Simulation summary

orthorhombic ordered Zn₀.₄Cd₀.₆S₀.₂Se₀.₈ (space group Imm2, No. 44), +1.5% biaxial strain parallel to (001) / DFT-PBEsol / average volume per atom: 25 Å3/atom